First-principles data

Compound	Symmetry	System	Theory	Remark	Result
indium gallium oxide (amorphous, 1 In per 5 Ga)	-	O atom (bonded to 2 In and 1 Ga; 3.27 Å from the defect) at an O vacancy (charge +2; the missing O was bonded to 3 Ga; nearest metals Ga at 2.2 Å, Ga at 2.3 Å, Ga at 2.3 Å, Ga at 3.4 Å and In at 3.4 Å)	HSE06 on r2SCAN geometries	such values missed their lab check; a learned potential made the glass; the sign means little, as η is near 1	¹⁷O quadrupolar coupling constant C_Q 5.57 MHz
clean W(110)	-	C atom (bonded to 3 H and C) of intact adsorbed EtI, θ = 0.88 nm⁻²	RPBE ΔSCF on r2SCAN+rVV10 geometries	not checked against measurements; at best metastable, as a reacted form is lower	core-level C 1s binding-energy shift (relative to C bonded to 3 H and C in gaseous EtI, after adding the adsorbate-free surface's work function) -1.43 eV
the aqueous reaction HCl + Hf(OH)3(NHHfF3) → HfF3Cl + Hf(OH)3(NH2)	-	undissociated molecules at 1 mol/L in pure water, no explicit solvent	ωB97M-V/SMD//B3LYP-D4	checked against only a few measurements	free-energy change ΔG from reactants to products at 25 °C -71.5 kJ mol⁻¹; electronic energy of reaction -66.7 kJ mol⁻¹
TiSi	Pnma	In migration by the vacancy mechanism, on Si's site, paired with a vacancy of Si, axes b < c < a	PBEsol on r2SCAN geometries	not checked against measurements; activation energies built on it missed their lab check	migration energy along [100] 3.25 eV; upper bound on the barrier to 3D long-range migration, Em 3.54 eV; energy of the highest solute–vacancy exchange transition state above the lowest-energy solute–vacancy pair 2.69 eV
clean Si(100)-p(2×2) with buckled dimers	-	band of the skeletal bend at N bonded to two C and Si (mixed with the motion of the slab's own bonds; one mode per cell) at the reacting site after the step HfCp(NMe2)3 → Hf(C5H5)(NMe2)2* + NMe2*, cell area 1.2 nm²	r2SCAN+rVV10	the product may have lower forms	contrib. of named motion to band 35 %
a-InGaZnO4 (6.9 OH/nm²)	-	band of the bend of OH bonded to Hf and In (the higher in wavenumber of 2 such; one mode per cell) at the reacting site after the step O-HfCl3* + H2O → O-HfCl2(OH)* + HCl (earlier: HfCl4 binds at O-H and loses Cl as HCl), cell area 1.2 nm²	PBEsol	not checked against measurements; one small patch, and a learned potential made the glass; other bonds also changed, which the equation doesn't show; the product may have lower forms; rough, from few k-points	integrated IR absorption intensity per cell, summed over both in-plane polarisations 210 km/mol
ferroelectric LiNbO3	No. 161	Pd-for-Nb substitution	r2SCAN with HSE06 band edges	a charge may not be stable	zero-phonon transition energy for hole capture by the q = -2 defect 3.16 eV; reorganisation energy λ for hole capture by a centre of charge -2 0.93 eV; average phonon energy ⟨ħω⟩ for hole trapping at a defect of charge -2 77 meV; S (Huang–Rhys, lower bound) for h⁺ capture at q = -2 12.0; classical hole capture barrier from the configuration coordinate diagram (initial charge -2) 1.34 eV; full width at half maximum of the emission band at 300 K for hole capture at charge -2 0.66 eV
shorted MIM capacitor with a wurtzite Al0.67Sc0.33N(0001) dielectric and Mo(110) electrodes	-	8 cation planes thick, ordered alloy with zigzag chains of the rarer cation, bcc Mo strained to fit the film, abrupt single-domain model, with 1/3 N removed and 1/3 O added for each outermost cation at its top interface, polarized away from the top interface	LDA on r2SCAN+rVV10 geometries	the same calculation in HSE06 missed its lab check	Φn (P pointing away from the interface) 0.79 eV; electron injection barrier at the electrode to which the polarization points 1.12 eV; hole injection barrier at the electrode from which the polarization points away 2.04 eV; hole barrier height for polarization directed toward the interface 1.71 eV
reaction Ni(CH2CHCH2)(Cp)* → Ni(cyclo[CCHCHCHCH])(CH2CHCH2)* + H* on Al/Ni-terminated NiAl(110) precovered with 3.0 (Cp) per nm²	-	surface cell area 1.64 nm²	r2SCAN+rVV10//rev-vdW-DF2	the same calculation in rev-vdW-DF2 missed its lab check on clean surfaces' barriers; the clean surface's cell may differ in width	transition-state energy relative to that on the clean surface, both referenced to the gas phase 0.93 eV
gas-phase dissociative electron attachment e⁻ + SbPhCl2 → SbCl2 + Ph⁻	-	-	CCSD(T)//ωB97X-D3(BJ)	not checked against measurements	thermochemical threshold at 0 K 1.85 eV
polar Pca2₁ Hf0.5Zr0.5O2 with cation-site La and anion-site H fractions of 3.12% and 1.56% respectively	-	all stresses relaxed to zero, one SQS model Zr16Hf15LaO63H, homogeneous (not domain-wall) switching with polar and spacer layers swapped	r2SCAN+rVV10	this method missed its lab check; another path to the same state is lower; real films switch at far lower fields	homogeneous-switching coercive field from the path's steepest slope, forward 16.0 MV/cm; intrinsic coercive field from max. dE/dP along the path, backward switching 14.0 MV/cm
elementary step CH3CH* + * → CH3C* + H* on Ir(100)	-	-	harmonic transition-state theory on r2SCAN+rVV10//rev-vdW-DF2	the same calculation in rev-vdW-DF2 missed its lab check on barriers	log10 k_fwd (s⁻¹) at 200 °C 12.9; log10 k_fwd (s⁻¹) at 300 °C 12.9; log10 k_fwd (s⁻¹) at 400 °C 13.0; log10 of the backward rate constant in site⁻¹ s⁻¹ at 300 °C and unit coverages 3.1